Simulation summary

Crystal & Symmetry & Case & Theory & Result \\
\hline
rhombohedral magnesium scandium tungsten sulfide Mg2ScWS6 & R3 & - & DFT (PBEsol) & formation energy from the elements -1.13 eV atom⁻¹ \\
tetragonal magnesium selenide & P42/mnm & +1.6% biaxial strain in (100), no Poisson relaxation & r2SCAN+D3(BJ) & static εr 6.6 \\
Al3GaSb3P & R3m & - & optB88-vdW & V/N 27.6 Å^3/atom \\
MgInGa4S8 & F-43m & -1% uniaxial strain along [111] & DFT (PBEsol) & V/N 19.7 Å^3/atom \\